Simulation summary

Q: What does ωB97M-V/SMD//B3LYP-D4 give for the first intermediate in the aqueous cleavage of the Mo-O bond of MoO2(OH)-OMoO2OH (a cluster model of MoO3) by oxalic acid (3 further explicit waters, etchant at 1 mol/L, a path on which the metal first binds the new group; at this point: with the bond whole and a new group other than water on the metal)?
A: The bond order (Wiberg) of the Mo–O linkage to the departing fragment is 0.74, the net atomic charge of the molybdenum centre from intrinsic atomic orbitals is 1.87 e and the IAO charge on the leaving O is -0.79 e.